First-principles data

[PBE] tetragonal BaNi2As2, (100) face, 8.2 Å film (remark: doubtful): Fermi-level density of states = 0.962 states/eV per atom
[LDA] W7Ta (space group P-4m2): density of states within about 0.4 eV of the Fermi energy = 0.465 states/eV per atom
[r2SCAN+D3(BJ)] HfTaSSe3 (space group Cm): density of states within about 0.4 eV of the Fermi energy = 0.331 states/eV per atom
[vdW-DF-cx] MgS2 (space group R-3m), (11-20) face, 7.9 Å film: VBM depth below vacuum = 5.14 eV